{"compound": "Cs2TiBr4I2", "space_group": "Immm", "method": "DFT-PBEsol", "volume per atom [Å³ per atom]": 35.9}
{"compound": "C4H3RuO4P", "space_group": "#9", "method": "SevenNet-l3i5+D3(BJ) (machine-learned potential)", "remark": "doubtful: it relaxed to a cell whose proportions differ from the given one's by over 8%", "volume per atom [Å³ per atom]": 14.8}
{"compound": "Zn2Cd6Se5Te3", "space_group": "#156", "system": "[0001]–[1-100] shear strain: +2.25%", "method": "TPSSh", "calculated bandgap [eV]": 0.82}
{"compound": "TaHf5", "space_group": "#189", "method": "PET-OMAD-S (machine-learned potential)", "volume per atom [Å³ per atom]": 21.0}
{"compound": "Na2ZnSiSe4", "space_group": "I-4", "system": "at 2 GPa", "method": "TASK", "orientationally averaged effective hole mass (harmonic average) [m_0]": 0.649}
{"compound": "NiCo4Ir", "space_group": "#156", "method": "MACE-MPA-0 (machine-learned potential)", "bulk elastic modulus [GPa]": 224}
{"compound": "Mo3P2", "space_group": "#127", "method": "SOGGA11", "volume per atom [Å³ per atom]": 14.3}
{"compound": "MgIrRuCoC", "space_group": "Pmmm", "method": "DFT-HSE06", "calculated bandgap [eV]": 0.00}
{"compound": "Ga2STe2", "space_group": "Imm2", "method": "DFT-PBEsol", "orientationally averaged effective hole mass (harmonic average) [m_0]": 0.303, "isotropic shear modulus μ (Hill approximation) [GPa]": 18.21, "VRH Young's modulus [GPa]": 44.54, "ν (Hill average)": 0.223, "aggregate compressional wave velocity VP [km s⁻¹]": 3.171}
{"compound": "AsSeI", "space_group": "C2/m", "method": "DFT (LDA)", "orientationally averaged effective hole mass (harmonic average) [m_0]": 0.688}
{"compound": "MgSn2O3", "space_group": "#31", "system": "ε_biax = +2% in the (001) plane, all other strains zero", "method": "LAK", "CBM effective mass [m_0]": 0.53}
{"compound": "copper(II) oxide", "space_group": "#156", "method": "DFT-r2SCAN", "density of states N(E) averaged over approximately EF ± 0.2 eV [states/eV per atom]": 1.159}
{"compound": "TaRb2FrTe4", "space_group": "#121", "method": "PET-MAD-S 1.6 (machine-learned potential)", "remark": "without LO-TO splitting", "maximum zone-center phonon frequency (no LO-TO splitting) [cm^-1]": 212}
{"compound": "Sr2Ge3Se8", "space_group": "#12", "system": "under 1 GPa", "method": "DFT-r2SCAN", "volume per atom [Å³ per atom]": 26.5}
{"compound": "AtIBr2", "space_group": "#36", "method": "rVV10", "CBM effective mass [m_0]": 0.18}
{"compound": "Sr4Sb2S", "space_group": "I4/mmm", "method": "AM05", "volume per atom [Å³ per atom]": 36.0}